DFT results

Ag4Al5 (P-1) was studied in r²SCAN, where its absorption cross section per unit volume of a small sphere in water from 400 to 700 nm equals 9.7 μm²/μm³ and its absorption cross section per unit volume of a small sphere in water from 700 to 1350 nm equals 2.1 μm²/μm³.